Computed values

We ran rev-vdW-DF2 on CO(ads) on clean Ni(100) (intact molecule, surface coverage 1.04 nm^-2) and found that its shortest adsorbate–surface C–Ni distance is 2.03 Å.